Relaxed structures from a DFT study of a Ga vacancy near the interface of Al2O3 on In0.5Ga0.5As(110)

They can include metastable forms and reference structures, such as a clean host or a free molecule. Learned potentials proposed many of the starting structures, and made any amorphous part.

A periodic cell (Al60As54Ga29H4In24O90, charge +2, net moment 1 μB), relaxed in HSE06:
261
Lattice="11.849 0 0 0 12.4576 0 0.4713 -0.3127 30.4117" pbc="T T T"
As 1.568 4.024 0.183
As 1.56 8.121 0.226
As 7.342 8.216 0.17
As 7.822 4.09 0.421
As 1.532 12.298 0.368
Ga 3.025 6.077 0.508
Ga 9.081 1.869 0.618
Ga 8.889 6.42 0.656
Ga 8.912 10.014 0.705
As 7.726 12.25 0.829
Ga 2.628 1.963 0.916
Ga 2.659 10.183 0.885
H 8.52 12.263 2.122
In 0.152 4.031 2.386
In 6.021 8.104 2.445
In 6.07 4.049 2.458
In 0.213 8.119 2.465
In 0.094 12.245 2.546
As 4.396 2.007 2.623
As 4.399 6.053 2.584
As 10.384 6.105 2.587
As 4.368 10.141 2.643
As 10.434 1.93 2.659
As 10.384 10.136 2.662
In 5.786 12.294 2.676
As 1.632 3.988 4.596
As 7.584 3.967 4.616
Ga 8.957 6.05 4.638
As 1.686 8.087 4.639
As 7.554 8.102 4.595
Ga 3.004 1.923 4.697
Ga 8.924 1.883 4.659
Ga 3.072 6.02 4.657
Ga 3.013 10.177 4.717
Ga 8.913 10.174 4.654
As 1.669 12.268 4.658
As 7.526 12.264 4.673
In 5.988 3.933 6.702
In 11.882 3.933 6.666
As 4.387 5.996 6.748
As 10.293 6.008 6.733
In 5.972 8.075 6.681
In 11.884 8.084 6.661
As 10.296 10.169 6.71
In 11.89 12.248 6.697
As 4.372 1.873 6.775
As 10.286 1.855 6.753
As 4.393 10.162 6.769
In 5.964 12.254 6.769
Ga 8.923 1.842 8.836
Ga 2.969 1.851 8.818
As 1.59 3.912 8.794
As 7.552 3.904 8.825
Ga 2.971 5.982 8.767
Ga 8.918 5.983 8.795
As 1.611 8.064 8.765
As 7.563 8.062 8.777
Ga 2.982 10.14 8.792
Ga 8.923 10.141 8.758
As 1.619 12.223 8.799
As 7.562 12.221 8.852
As 4.359 5.953 10.822
In 5.945 8.022 10.823
In 11.855 8.025 10.82
As 10.278 10.126 10.83
As 4.328 1.812 10.924
In 5.936 3.873 10.883
In 11.865 3.883 10.886
As 10.258 5.95 10.901
As 4.37 10.105 10.857
In 5.924 12.212 10.887
In 11.873 12.206 10.86
As 10.257 1.812 10.973
Ga 8.819 10.104 12.804
Ga 3.038 5.931 12.88
Ga 8.859 5.946 12.946
As 1.598 7.977 12.9
As 7.493 8.02 12.943
Ga 2.979 10.026 12.875
As 1.657 12.128 12.933
Ga 2.992 1.799 13.012
Ga 8.856 1.86 13.039
As 1.65 3.874 12.958
As 7.463 3.893 13.046
As 7.496 12.216 13.036
In 11.765 7.979 14.895
As 10.128 10.015 14.851
In 5.693 12.054 14.91
In 11.785 12.074 14.869
As 4.345 5.924 14.991
As 10.255 5.876 14.992
As 4.242 9.936 15.024
As 10.427 1.797 15.061
In 12.004 3.935 15.081
In 5.974 7.953 15.066
As 4.317 1.815 15.217
In 5.981 3.841 15.221
As 8.39 10.139 16.545
Ga 2.618 6.363 16.688
Ga 2.59 9.897 16.856
As 1.516 12.206 17.002
Ga 2.709 2.038 17.113
As 7.957 3.639 17.139
Ga 9.068 5.896 17.153
As 7.534 7.921 17.22
As 0.992 8.098 17.175
As 1.487 4.238 17.321
Ga 9.979 2.01 17.446
H 3.466 9.617 18.215
O 3.619 6.776 18.258
O 10.537 10.173 18.288
H 7.262 3.613 18.478
O 10.973 3.06 18.587
Al 11.387 11.62 18.594
O 10.522 0.697 18.821
O 3.38 1.599 18.899
O 10.023 5.694 18.918
O 5.082 4.266 19.09
Al 11.477 4.682 19.253
Al 2.18 0.247 19.403
Al 3.931 5.512 19.423
Al 3.924 8.126 19.395
O 5.324 9.237 19.508
O 5.899 12.039 19.48
Al 7.145 8.757 19.716
Al 9.899 9.447 19.724
O 8.87 7.988 19.83
O 8.033 10.257 19.808
O 0.826 11.384 19.795
Al 4.125 2.862 19.946
Al 11.201 1.979 20.06
O 2.888 4.28 20.185
Al 4.945 10.841 20.211
O 3.227 11.379 20.217
O 1.136 1.495 20.307
Al 9.052 6.341 20.279
O 2.337 8.507 20.286
O 6.008 2.475 20.36
Al 6.338 4.209 20.372
O 0.784 5.842 20.383
O 4.616 6.802 20.432
O 7.418 5.627 20.487
Al 1.903 10.227 20.529
Al 6.326 0.783 20.58
O 11.386 8.692 20.711
O 11.118 3.773 20.813
Al 0.868 7.548 20.891
O 10.161 10.841 20.938
O 8.028 0.59 21.073
Al 8.487 11.321 21.09
O 6.819 8.164 21.442
Al 1.783 4.769 21.474
O 10.519 1.321 21.643
O 3.67 2.291 21.622
Al 5.977 6.563 21.562
Al 1.987 1.932 21.789
O 5.489 4.734 21.827
O 9.927 6.149 21.856
O 5.301 0.48 21.956
Al 11.282 10.074 22.044
O 5.11 10.347 21.981
Al 10.339 4.417 22.243
O 1.272 10.085 22.167
Al 8.752 1.621 22.311
O 1.297 3.357 22.488
O 8.916 3.41 22.591
Al 6.563 9.476 22.617
O 7.852 10.711 22.614
O 2.738 5.564 22.712
O 0.68 7.204 22.706
O 1.491 0.625 22.891
Al 11.499 0.574 22.922
Al 5.035 2.063 22.881
Al 10.744 7.312 23.033
Al 4.783 11.718 23.107
O 6.814 2.208 23.23
O 5.259 6.742 23.153
Al 4.46 5.138 23.33
O 10.535 9.025 23.27
O 11.142 11.414 23.362
O 11.315 4.587 23.682
Al 1.993 9.756 23.726
O 9.013 0.641 23.805
Al 2.06 6.718 23.925
O 2.952 8.3 23.875
O 4.489 3.482 24.012
Al 7.698 3.514 23.999
O 4.215 0.836 24.111
O 3.227 11.025 24.092
O 11.37 1.774 24.217
Al 0.653 3.182 24.222
O 6.163 8.86 24.209
O 6.156 11.701 24.181
Al 7.921 11.68 24.271
Al 2.435 0.646 24.422
Al 4.596 7.762 24.407
O 10.2 6.812 24.625
O 6.911 4.845 24.666
Al 10.751 10.216 24.653
O 2.186 2.34 24.873
O 3.693 6.106 24.904
O 0.762 9.84 24.956
O 8.911 10.435 25.048
Al 9.841 1.601 25.072
O 8.873 3.056 25.293
Al 11.331 5.454 25.259
O 0.998 6.499 25.402
Al 5.692 0.334 25.518
Al 3.795 2.865 25.516
O 12.185 3.93 25.813
O 7.466 0.278 25.923
Al 6.596 8.582 25.916
Al 3.266 11.03 25.933
O 2.148 -0.073 26.015
O 7.577 7.088 26.052
O 4.865 8.249 26.146
Al 9.33 7.101 26.15
Al 6.888 5.401 26.299
O 4.962 1.766 26.366
O 10.811 10.339 26.45
O 4.864 11.419 26.387
Al 3.844 5.677 26.638
O 3.066 4.044 26.696
O 10.273 5.722 26.742
O 10.141 1.501 26.77
Al 0.68 9.974 26.811
Al 9.012 10.143 26.836
O 2.541 9.742 26.855
O 7.143 9.868 26.987
Al 8.994 3.11 27.101
O 5.425 5.52 27.111
Al 1.391 3.726 27.218
Al 1.236 6.865 27.17
O 9.468 8.41 27.313
O 7.774 4.377 27.469
O 2.951 7.005 27.451
Al 3.776 8.599 27.534
O 12.185 8.308 27.613
Al 7.858 0.347 27.651
Al 1.791 0.401 27.775
O 0.965 2.038 27.761
Al 5.754 10.729 27.797
O 0.794 5.301 27.946
O 0.544 11.54 27.936
O 9.079 11.552 27.968
O 8.018 2.011 28.126
Al 4.929 1.284 28.165
Al 11.104 1.913 28.188
O 6.236 -0.086 28.326
O 10.406 3.55 28.266
Al 10.898 5.243 28.33
O 3.372 0.618 28.37
Al 10.69 8.277 28.638
O 4.739 9.578 28.563
Al 10.747 11.527 28.747
Al 6.987 3.36 28.808
O 5.455 2.662 29.014
O 10.697 0.768 29.446
O 10.529 6.616 29.353
O 10.579 9.859 29.473
H 4.558 5.778 29.761

A periodic cell (Al60As54Ga29H4In24O90, net moment 1 μB), relaxed in HSE06:
261
Lattice="11.849 0 0 0 12.4576 0 0.4713 -0.3127 30.4117" pbc="T T T"
As 1.562 4.029 0.191
As 1.556 8.133 0.23
As 7.351 8.218 0.168
As 7.827 4.092 0.421
As 1.527 12.306 0.375
Ga 3.02 6.086 0.513
Ga 9.089 1.866 0.612
Ga 8.898 6.418 0.65
Ga 8.923 10.017 0.696
As 7.727 12.252 0.818
Ga 2.625 1.97 0.925
Ga 2.654 10.193 0.899
H 8.513 12.265 2.115
In 0.154 4.041 2.402
In 6.024 8.114 2.449
In 6.067 4.061 2.465
In 0.21 8.129 2.475
As 4.391 2.019 2.627
As 4.394 6.066 2.585
As 10.381 6.114 2.588
As 4.365 10.15 2.645
In 0.093 12.255 2.559
As 10.43 1.94 2.655
As 10.38 10.146 2.66
In 5.784 12.306 2.676
As 1.623 4.005 4.61
As 7.572 3.984 4.62
Ga 8.949 6.066 4.647
As 1.673 8.103 4.648
As 7.544 8.118 4.602
Ga 2.998 1.939 4.715
Ga 8.917 1.901 4.66
Ga 3.067 6.038 4.669
Ga 3.008 10.19 4.729
Ga 8.906 10.19 4.66
As 1.66 12.282 4.668
As 7.516 12.281 4.667
As 10.27 1.88 6.744
In 5.974 3.955 6.72
In 11.87 3.958 6.691
As 10.274 6.03 6.737
In 5.966 8.095 6.707
In 11.868 8.105 6.682
As 10.279 10.192 6.713
In 11.876 12.271 6.718
As 4.356 1.895 6.787
As 4.374 6.02 6.755
As 4.38 10.18 6.773
In 5.951 12.276 6.77
Ga 2.946 1.884 8.848
Ga 8.902 1.87 8.838
As 1.57 3.946 8.812
As 7.521 3.933 8.838
Ga 2.958 6.013 8.791
Ga 8.903 6.001 8.82
As 1.587 8.088 8.779
As 7.544 8.085 8.801
Ga 2.961 10.162 8.807
Ga 8.899 10.174 8.772
As 1.601 12.25 8.809
As 7.533 12.25 8.842
In 11.824 8.053 10.848
As 10.26 10.158 10.826
As 10.236 1.848 10.943
As 4.292 1.854 10.942
In 5.907 3.912 10.925
In 11.868 3.895 10.94
As 4.314 5.995 10.851
As 10.243 5.966 10.911
In 5.919 8.057 10.867
As 4.332 10.137 10.858
In 11.852 12.246 10.883
In 5.876 12.253 10.881
Ga 8.762 10.214 12.78
Ga 2.95 5.975 12.911
As 1.519 8.049 12.947
Ga 2.94 10.075 12.897
Ga 8.841 1.869 13.027
As 1.649 3.864 13.014
Ga 8.804 5.984 12.951
As 7.462 8.078 12.973
As 1.623 12.177 12.954
As 7.421 12.279 12.975
Ga 3.051 1.781 13.119
As 7.432 3.917 13.06
In 11.623 8.149 14.937
As 9.973 10.212 14.886
In 11.712 12.203 14.871
As 4.27 5.908 14.989
As 10.234 5.967 14.962
As 4.236 10.016 14.987
As 10.3 1.88 15.082
In 11.909 3.949 15.096
In 5.86 7.964 15.076
In 5.908 3.83 15.248
As 4.47 1.623 15.261
In 6.189 11.766 15.28
Ga 2.53 6.331 16.681
As 8.32 10.547 16.697
Ga 2.596 9.865 16.805
As 1.516 12.168 16.992
Ga 2.772 1.981 17.059
As 7.905 3.825 17.059
Ga 8.959 6.07 17.073
As 0.957 8.107 17.171
As 7.484 8.17 17.157
As 1.444 4.168 17.32
Ga 9.682 1.821 17.567
H 3.459 9.556 18.193
O 3.55 6.746 18.255
H 7.173 3.873 18.383
O 10.647 10.049 18.351
O 10.81 2.958 18.6
Al 11.442 11.528 18.612
O 10.599 0.561 18.941
O 3.399 1.568 18.892
O 10.002 5.671 18.893
O 5.041 4.243 19.079
Al 11.396 4.578 19.166
Al 2.195 0.221 19.378
Al 3.883 5.485 19.413
Al 3.913 8.11 19.361
O 5.314 9.219 19.517
O 5.938 12.014 19.485
Al 7.147 8.741 19.676
O 8.859 7.956 19.822
Al 9.91 9.397 19.754
O 8.047 10.231 19.84
O 0.877 11.344 19.822
Al 4.123 2.837 19.931
Al 11.219 1.898 20.03
O 2.87 4.234 20.192
Al 4.971 10.824 20.206
O 3.268 11.373 20.23
O 1.166 1.465 20.306
O 6.029 2.462 20.34
Al 6.33 4.198 20.322
Al 9.056 6.308 20.252
O 2.349 8.495 20.304
O 0.807 5.848 20.385
O 4.613 6.775 20.399
O 7.41 5.612 20.489
Al 6.363 0.776 20.566
Al 1.959 10.215 20.553
O 11.195 3.756 20.799
O 11.355 8.621 20.801
Al 0.886 7.526 20.894
O 10.177 10.799 20.972
O 8.059 0.576 21.083
Al 8.515 11.305 21.094
O 6.817 8.146 21.423
Al 1.742 4.741 21.45
Al 5.98 6.542 21.525
O 3.7 2.266 21.622
O 10.561 1.312 21.667
Al 2.016 1.911 21.774
O 5.479 4.705 21.797
O 9.931 6.124 21.844
O 5.352 0.475 21.96
O 5.133 10.338 21.984
Al 11.304 10.047 22.065
Al 10.379 4.401 22.207
O 1.293 10.068 22.183
Al 8.816 1.602 22.298
O 1.325 3.32 22.5
O 8.956 3.389 22.581
Al 6.584 9.453 22.594
O 7.869 10.697 22.623
O 2.722 5.534 22.7
O 0.695 7.196 22.726
O 1.533 0.608 22.896
Al 11.547 0.557 22.925
Al 5.068 2.064 22.866
Al 10.753 7.314 22.992
O 5.258 6.715 23.125
Al 4.818 11.712 23.097
O 6.83 2.207 23.253
Al 4.442 5.117 23.276
O 10.556 9.019 23.314
O 11.176 11.406 23.382
O 11.338 4.561 23.665
Al 2.015 9.744 23.735
O 9.031 0.63 23.808
Al 2.067 6.704 23.908
O 2.969 8.286 23.876
O 4.507 3.481 24.007
Al 7.741 3.507 23.982
O 4.248 0.827 24.114
O 3.252 11.014 24.097
O 11.407 1.745 24.235
Al 0.675 3.164 24.213
O 6.186 8.831 24.191
O 6.174 11.681 24.192
Al 7.939 11.668 24.26
Al 2.468 0.639 24.424
Al 4.614 7.737 24.386
O 10.214 6.79 24.595
O 6.981 4.848 24.657
Al 10.778 10.218 24.669
O 2.211 2.328 24.89
O 3.702 6.096 24.889
O 0.791 9.839 24.975
Al 9.869 1.583 25.068
O 8.937 10.443 25.058
Al 11.347 5.444 25.23
O 8.91 3.044 25.289
O 1.014 6.485 25.399
Al 5.707 0.338 25.504
Al 3.819 2.865 25.509
O 12.2 3.921 25.803
O 7.476 0.279 25.925
Al 6.612 8.573 25.899
Al 3.289 11.021 25.93
O 2.177 -0.08 26.019
O 7.598 7.085 26.05
Al 9.353 7.093 26.119
O 4.883 8.235 26.131
Al 6.918 5.394 26.285
O 4.979 1.765 26.368
O 4.882 11.424 26.393
O 10.835 10.344 26.471
Al 3.864 5.673 26.616
O 3.086 4.042 26.693
O 10.294 5.717 26.724
O 10.16 1.482 26.771
Al 0.708 9.968 26.82
Al 9.027 10.135 26.835
O 2.569 9.737 26.864
O 7.16 9.857 26.976
Al 9.013 3.1 27.091
O 5.446 5.508 27.086
Al 1.409 3.72 27.201
Al 1.255 6.854 27.157
O 9.492 8.399 27.291
O 2.971 6.996 27.443
O 7.796 4.37 27.463
Al 3.802 8.587 27.523
Al 7.873 0.343 27.647
O 12.208 8.298 27.61
Al 1.816 0.399 27.774
O 0.986 2.035 27.759
Al 5.777 10.723 27.79
O 0.812 5.292 27.94
O 0.575 11.535 27.94
O 9.087 11.543 27.968
O 8.039 2.006 28.125
Al 4.95 1.279 28.162
Al 11.124 1.906 28.183
O 6.255 -0.094 28.332
O 10.424 3.543 28.255
Al 10.914 5.238 28.313
O 3.392 0.62 28.381
Al 10.706 8.268 28.624
O 4.771 9.562 28.551
Al 10.764 11.518 28.727
Al 7.01 3.356 28.803
O 5.478 2.659 29.009
O 10.54 6.609 29.338
O 10.714 0.757 29.436
O 10.591 9.851 29.459
H 4.547 5.785 29.758

A periodic cell (Al60As54Ga29H4In24O90, charge -2, net moment 1 μB), relaxed in HSE06:
261
Lattice="11.849 0 0 0 12.4576 0 0.4713 -0.3127 30.4117" pbc="T T T"
As 1.635 4.081 0.173
As 1.634 8.185 0.203
As 7.381 8.237 0.153
As 1.623 12.372 0.333
As 7.835 4.115 0.399
Ga 3.089 6.134 0.502
Ga 9.113 1.88 0.582
Ga 8.93 6.428 0.603
Ga 8.968 10.02 0.659
As 7.771 12.262 0.809
Ga 2.731 2.037 0.88
Ga 2.734 10.249 0.857
H 8.576 12.274 2.094
In 0.218 4.085 2.374
In 0.273 8.179 2.438
In 6.08 8.166 2.445
In 6.129 4.117 2.466
As 10.437 6.161 2.539
In 0.167 12.314 2.51
As 10.482 1.987 2.618
As 4.46 2.074 2.615
As 4.452 6.12 2.582
As 4.426 10.21 2.628
As 10.444 10.2 2.614
In 5.852 12.36 2.677
As 1.675 4.069 4.592
As 7.652 4.051 4.6
Ga 9.027 6.137 4.618
As 1.728 8.17 4.621
As 7.614 8.188 4.584
Ga 8.984 10.26 4.633
As 1.711 12.348 4.644
Ga 3.055 2.004 4.692
Ga 8.996 1.962 4.651
Ga 3.121 6.103 4.657
Ga 3.066 10.259 4.711
As 7.587 12.348 4.665
As 10.337 1.956 6.748
In 6.044 4.032 6.689
In 11.935 4.037 6.687
As 4.439 6.097 6.731
As 10.343 6.116 6.714
In 6.029 8.178 6.691
In 11.939 8.192 6.67
As 10.341 10.274 6.692
In 11.947 12.348 6.719
As 4.419 1.974 6.755
As 4.442 10.265 6.755
In 6.021 12.358 6.778
Ga 3.022 1.966 8.83
As 1.639 4.031 8.798
As 7.603 4.024 8.788
Ga 3.026 6.104 8.775
Ga 8.964 6.112 8.804
As 1.665 8.187 8.755
As 7.595 8.188 8.784
Ga 3.043 10.263 8.815
Ga 8.962 10.273 8.765
As 1.666 12.341 8.812
Ga 8.975 1.95 8.865
As 7.588 12.345 8.859
In 5.965 4.005 10.847
As 4.385 6.099 10.823
In 11.897 8.194 10.829
As 10.316 10.277 10.804
As 4.356 1.944 10.915
In 11.899 4.014 10.912
As 10.313 6.099 10.879
In 5.989 8.172 10.882
As 4.406 10.259 10.873
In 11.93 12.335 10.917
In 5.982 -0.102 10.963
As 10.299 1.938 10.984
As 7.543 4.009 12.932
Ga 2.982 6.141 12.868
As 1.594 8.196 12.91
As 7.61 8.198 12.925
Ga 3.022 10.237 12.94
Ga 8.998 10.311 12.906
Ga 2.996 1.925 13.033
As 1.655 4.024 12.979
Ga 8.9 6.085 12.955
As 1.627 12.302 13.026
Ga 8.871 1.908 13.095
As 7.502 12.315 13.08
In 5.806 4.046 14.884
As 4.346 6.204 14.893
In 11.669 8.339 14.873
As 10.344 6.063 14.961
In 6.05 8.215 15.031
As 4.394 10.226 15.008
In 11.729 12.146 15.034
As 4.368 1.926 15.125
In 11.963 4 15.115
As 9.967 10.262 15.088
As 10.342 1.924 15.193
In 6.056 -0.156 15.402
Ga 2.604 6.373 16.644
Ga 2.716 9.965 16.793
As 7.406 4.225 16.984
As 1.695 12.279 16.953
Ga 2.81 2.026 17.066
Ga 9.065 6.037 17.061
As 1.069 8.193 17.084
As 1.537 4.244 17.29
As 7.433 7.901 17.256
Ga 9.847 1.884 17.656
H 6.45 5.062 17.775
H 3.485 9.53 18.198
O 10.38 10.191 18.161
O 3.599 6.622 18.271
As 7.65 2.402 18.503
O 11.169 2.92 18.522
Al 9.046 9.244 18.511
O 10.019 5.628 18.831
O 3.37 1.534 18.922
O 10.504 0.578 18.995
O 5.093 4.025 19.217
Al 11.433 4.574 19.216
Al 10.97 11.358 19.235
Al 2.113 0.142 19.324
Al 3.968 5.342 19.419
Al 3.859 7.976 19.406
O 5.813 11.93 19.515
O 5.195 9.137 19.605
O 7.843 10.153 19.592
O 8.77 7.92 19.708
Al 6.952 8.567 19.682
O 0.786 11.182 19.728
Al 11.228 1.907 20.034
Al 4.047 2.735 20.053
O 2.886 4.174 20.245
Al 9.021 6.285 20.179
O 1.097 1.346 20.308
O 2.283 8.364 20.314
Al 4.854 10.762 20.28
O 3.155 11.29 20.26
Al 6.498 3.974 20.375
O 0.744 5.666 20.419
O 4.613 6.655 20.422
O 7.4 5.559 20.453
Al 1.872 10.105 20.533
Al 6.285 0.686 20.578
O 10.914 3.653 20.767
O 10.199 10.907 20.847
O 5.817 2.364 20.913
Al 8.455 11.115 20.899
O 8.006 0.414 21.044
Al 0.876 7.358 20.963
O 11.281 8.309 21.088
O 6.796 8.026 21.407
Al 1.766 4.642 21.518
Al 6.01 6.396 21.517
O 10.621 1.239 21.667
O 3.5 2.082 21.656
Al 1.84 1.781 21.814
O 9.819 6.021 21.799
O 5.612 4.643 21.871
O 5.301 0.295 21.99
Al 11.167 9.909 21.99
O 5.064 10.221 22.046
Al 8.928 1.443 22.133
Al 10.136 4.295 22.204
O 1.205 9.984 22.165
O 7.853 10.48 22.447
O 1.173 3.24 22.497
O 8.686 3.187 22.555
Al 6.503 9.303 22.556
O 2.764 5.448 22.711
Al 4.955 1.955 22.758
O 0.704 6.967 22.769
Al 10.737 7.304 22.796
Al 11.43 0.449 23.029
O 1.389 0.521 22.971
O 5.25 6.695 23.107
Al 4.795 11.604 23.2
Al 4.498 5.063 23.281
O 10.462 8.955 23.332
O 11.066 11.283 23.34
O 8.941 0.49 23.643
O 11.1 4.369 23.666
Al 1.98 9.678 23.709
O 6.501 1.952 23.817
O 4.368 3.416 23.906
Al 2.082 6.604 23.92
O 2.935 8.213 23.861
Al 7.984 11.446 23.983
O 4.153 0.759 24.075
Al 7.573 3.334 24.059
O 3.238 10.911 24.099
Al 0.463 3.02 24.226
O 6.178 8.795 24.189
O 6.272 11.684 24.188
O 11.181 1.599 24.334
Al 2.41 0.59 24.43
Al 4.589 7.691 24.376
O 10.204 6.737 24.479
O 6.848 4.745 24.66
Al 10.774 10.124 24.651
O 2.1 2.266 24.9
O 3.72 6.052 24.896
O 0.756 9.764 24.953
O 8.921 10.389 25.011
Al 9.515 1.339 25.149
Al 11.293 5.401 25.133
Al 6.011 0.73 25.166
O 8.808 2.963 25.298
Al 3.752 2.819 25.428
O 1 6.403 25.381
O 12.136 3.891 25.767
O 7.728 0.503 25.89
Al 6.601 8.529 25.889
Al 3.346 11.022 25.925
O 2.131 -0.155 26.003
O 7.584 7.029 25.991
Al 9.347 7.064 25.998
O 4.875 8.194 26.116
O 5.025 1.818 26.27
Al 6.882 5.353 26.275
O 4.931 11.445 26.314
O 10.825 10.35 26.454
O 3.066 4.009 26.645
Al 3.861 5.635 26.622
O 10.268 5.697 26.654
O 10.102 1.45 26.808
O 2.572 9.727 26.835
Al 0.719 9.959 26.786
Al 9.008 10.117 26.793
O 7.17 9.823 26.938
Al 9.003 3.073 27.091
Al 1.383 3.689 27.122
O 5.439 5.51 27.13
Al 1.245 6.815 27.113
O 9.49 8.367 27.192
O 2.958 6.975 27.425
O 7.778 4.344 27.452
Al 3.797 8.579 27.499
Al 7.922 0.369 27.65
O 12.207 8.272 27.567
Al 1.812 0.378 27.737
O 0.972 2.018 27.74
Al 5.775 10.743 27.681
O 0.801 5.256 27.904
O 0.578 11.508 27.94
Al 4.976 1.242 28.018
O 9.077 11.509 27.952
Al 11.112 1.889 28.162
O 8.063 2.012 28.208
O 10.42 3.533 28.24
Al 10.899 5.226 28.237
O 6.3 -0.096 28.255
O 3.406 0.618 28.28
Al 10.686 8.246 28.538
O 4.788 9.574 28.494
Al 10.759 11.494 28.677
Al 6.984 3.342 28.794
O 5.463 2.605 28.948
O 10.53 6.595 29.275
O 10.725 0.732 29.423
O 10.587 9.817 29.406
H 4.633 5.828 29.764
